Computed values

crystal; symmetry; case; method; result
Bi6MoO12; R-3; -; G0W0 from r²SCAN; calculated E_g,dir − E_g (G0W0, no excitonic effects) 0.31 eV
CdTi(BO3)2; R-3; -; HSE06; calculated direct band gap 4.59 eV
NbPd6Ag; P4/mmm; (001) surface; r2SCAN; surface energy γ 1.4 J m-2
Ag7Cd16InGa8S32; Cm; (110) surface; r2SCAN; surface energy γ 0.3 J m-2